Computed values

When Sc<sub>7</sub>C<sub>2</sub>Sb<sub>3</sub> in Cmmm, orthorhombic is calculated with r2SCAN, the plasma frequency is 2.52 eV, the rms Fermi velocity is 3.34 ×10⁵ m/s, the resistivity times mean free path is 26.7 ×10⁻¹⁶ Ω m², the lowest plasma frequency is 1.42 eV, the highest plasma frequency is 2.99 eV and the resistivity times mean free path along best axis is 18.7 ×10⁻¹⁶ Ω m².
When V3Ni4Ga2 in P-3m1 is calculated with r2SCAN, the plasma frequency is 1.69 eV, the rms Fermi velocity is 1.75 ×10⁵ m/s, the resistivity times mean free path is 32.3 ×10⁻¹⁶ Ω m², the lowest plasma frequency is 1.23 eV, the highest plasma frequency is 1.87 eV and the resistivity times mean free path along best axis is 26.5 ×10⁻¹⁶ Ω m².